Calculated properties

compound & symmetry & case & functional & remark & result \\
\hline
CH$_{3}$CH$_{2}$C* → CH$_{3}$CHC* + H* on the Al-terminated Al$_{3}$Ta(110) surface & - & - & r2SCAN+rVV10//rev-vdW-DF2 & not checked against measurements & reaction energy (each species adsorbed separately) 0.44 eV \\
ScNiSn & P-62m & r2SCAN structure & r2SCAN + SOC + Boltzmann transport with a constant relaxation time & the same calculation in r2SCAN missed its lab check on Hall coefficients for a constant mean free path; so anisotropic that a polycrystal's value can lie far from the mean & ordinary weak-field Hall coefficient at 295 K (negative if electron-like) (field along a) 1.84 ×10⁻¹⁰ m³/C; ordinary weak-field Hall coefficient at 295 K (negative if electron-like) (field along c) 10.4 ×10⁻¹⁰ m³/C; ordinary weak-field Hall coefficient at 295 K (negative if electron-like) (averaged over directions) 4.68 ×10⁻¹⁰ m³/C \\
(11-20) facet of α-AlF$_{3}$ & - & reaction Al(acac)2* + F* → Al vacancy + AlF(acac)2(g) at a top Al atom (originally bonded to 5 F), 1.39 nm² cell & rev-vdW-DF2//r2SCAN+rVV10 & not checked against measurements; a state may be metastable & desorption energy of the etch product 4.16 eV \\
α-quartz SiO2 & P3221 & Al on Si's site next to F on O's site, charge +1, spin 1/2, about C1 symmetry, nucleus: Si with 4 O at 1.60 to 1.63 Å, 3.65 Å from the atom with the most spin & r2SCAN on HSE06 geometries & HSE06, which gave the structure, may spread the hole too far & net spin on the atom (in its Voronoi cell) -0.006 electrons \\
C interstitial at the asymmetric Σ75 (3 -4 0)/(2 -11 10) GB (θ = 52.2°) in CsCl-structured NiAl & - & site ranked 77 of 108 from the most stable by a learned potential, 0.81 solute atoms per nm² & LAK + Landauer transport & the same calculation in r2SCAN missed its lab check on pure metals' clean boundaries; may depend on the cell's size; may not be converged & specific resistance added to the clean boundary's 0.147 fΩ m²; specific resistance 0.924 fΩ m²; mean electron reflection probability (incident from the (3 -4 0) grain) 48.5 %; mean electron reflection probability (incident from the (2 -11 10) grain) 49.1 %; Landauer conductance per area 0.5275 ×10¹⁵ S/m² \\
process e⁻ + ZrCl$_{2}$(NH$_{2}$)$_{2}$ → ZrCl$_{2}$(NH$_{2}$)⁻ + NH$_{2}$ (DEA, gas phase) & - & - & r2SCAN-D4//ωB97X-D3(BJ) & not checked against measurements & thermochemical threshold energy at 0 K 3.27 eV \\
EtCOOH adsorbed on Si0.5Ge0.5(100)-(2×1), with one H on each dimer atom & - & coverage 0.82 per nm², reacted: C3H7O2 (with H from the surface, on Si) & r2SCAN+rVV10 & not checked against measurements; one random arrangement of the alloy; other products may be lower & reactive adsorption energy from the gas (negative if exothermic) -1.16 eV \\
amorphous indium gallium zinc oxide with an atomic ratio of In:Ga:Zn = 1:1:2 & - & Ga atom (bonded to 4 O; 3.46 Å from the defect) at an O vacancy (charge +2; the missing O was bonded to 2 In and 2 Zn; nearest metals In at 2.0 Å, Zn at 2.4 Å, In at 2.5 Å, Zn at 3.2 Å and Zn at 3.3 Å) & r²SCAN & such values missed their lab check; a learned potential made the glass; includes a lasting rearrangement of the glass & quadrupole coupling C_Q of ⁷¹Ga 30.1 MHz; field-gradient asymmetry η 0.55 \\
step in which surface-bound Al(CH$_{3}$CH(CH$_{2}$)CH$_{3}$)3 and IrCl(CO)$_{3}$ react to leave Al(CH$_{3}$CH(CH$_{2}$)CH$_{3}$)3Cl and Ir(CO)$_{3}$ bound to the (110) face of IrAl terminated by aluminum and iridium & - & - & harmonic transition-state theory on RPBE//rev-vdW-DF2 & only an estimate, as no saddle converged & log10 of the forward rate constant in s⁻¹ (200 °C, per site at unit coverages) 6.9; log10 of the forward rate constant in s⁻¹ (300 °C, per site at unit coverages) 7.9; log10 of the forward rate constant in s⁻¹ (400 °C, per site at unit coverages) 8.5 \\
hydrolysis of Si(OSiH$_{3}$)(OH)$_{2}$–OSiH$_{3}$ (a cluster mimicking SiO$_{2}$) at the Si–O bond promoted by HF(aq) & - & 3 further explicit waters, etchant at 1 mol/L, an alternative to the lowest path found, associative path & LC-ωPBE-D3(BJ)/SMD//B3LYP-D4 & this method missed its lab check & Gibbs energy barrier at 25 °C (largest rise from the reactants or any minimum reached first) 90.4 kJ/mol \\
ceria (CeO$_{2}$) & - & substitutional Ti impurity at the Ce site & r²SCAN & - & distance from the Ti atom to its nearest neighbour, O (charge +4) 1.90 Å; displacement of the Ti atom from the lattice site (charge +4) 0.72 Å; distance from the Ti atom to its nearest neighbour, O (charge +3) 1.88 Å; displacement of the Ti atom from the lattice site (charge +3) 0.62 Å; distance from the Ti atom to its nearest neighbour, O (charge +2) 1.90 Å; displacement of the Ti atom from the lattice site (charge +2) 0.53 Å \\
a shorted capacitor of wurtzite GaN (0001) between Hf(0001) electrodes & - & 8 cation planes thick, hcp Hf strained to fit the film, single domain & r2SCAN+rVV10 & not checked against measurements; an interface reacted & out-of-plane polarization in the film's middle as a share of the bulk's 102 % \\
amorphous Si$_{3}$N$_{4}$ film surface with NH$_{2}$ and NH site densities of 4.3 and 4.3 nm⁻², respectively & - & reaction Ru(tmm)(CO)3 → Ru(tmm)(CO)2* + CO (Ru(tmm)(CO)3 = tricarbonyl(trimethylenemethane)ruthenium) at a full inhibitor layer of trichloro(propyl)silane (bound by Si(nPr)Cl3 + H* → SiC3H7Cl2* + HCl; 2.6 per nm²), 1.16 nm² cell & HSE06-D3(BJ)//r2SCAN+rVV10 & not checked against measurements; its edge-sharing tetrahedra may be unusually reactive; one patch of a glass that a learned potential made; the slab has a lower form & reaction energy (from the separated reactants to the adsorbed products) 1.18 eV; reaction energy (from the separated reactants to the separated products) 1.35 eV \\
the gas-phase reaction Si5H12 + NH3 → Si(SiH3)3(NH2) + SiH4 & - & - & PBE0-D3(BJ) & - & magnitude of the transition state's imaginary frequency 134 cm-1; N-H distance in the transition state (breaking bond) 1.059 Å; Si-Si distance in the transition state (breaking bond) 3.157 Å; Si-H distance in the transition state (forming bond) 2.295 Å; Si-N distance in the transition state (forming bond) 1.905 Å \\
adsorbed SiCl$_{4}$ on clean anatase-TiO$_{2}$(101) & - & coverage 0.86 per nm², intact & r2SCAN+rVV10 & not checked against measurements; at best metastable, as a reacted form is lower in r2SCAN+rVV10 & adsorption energy (negative if bound) -0.66 eV \\
c-CH$_{2}$CH$_{2}$CHCHCH adsorbed on the Si-terminated h-MoSi$_{2}$(10-11) surface & - & - & RPBE//rev-vdW-DF2 & the same calculation in rev-vdW-DF2 missed its lab check & formation energy (against CH4(g) and H2(g)) 6.10 eV \\